DFT results

| Compound | Symmetry | Theory | Electron effective mass for density of states calculations [m0] | Effective density of states for electrons at room temperature [cm^-3] | CB1–CB2 separation [eV] | Valence-band hole effective mass [m0] | m_dh* [m0] | Valence band effective density of states N_v at room temperature [cm^-3] |
|---|---|---|---|---|---|---|---|---|
| K₂RbCsSb₂O₅ | Cm | r2SCAN meta-GGA | 4.2 | 2.2e+20 | 0.07 | 3.9 | 4.2 | 2.1e+20 |